With mBEEF, we obtain for S substituting for P (next to 1 Al, 2 Ga and 1 In) in InGa4Al3P8 [P-42m] (1 in 16) (remark: doubtful: it includes the strain energy of another functional's geometry) a substitution energy of 0.68 eV.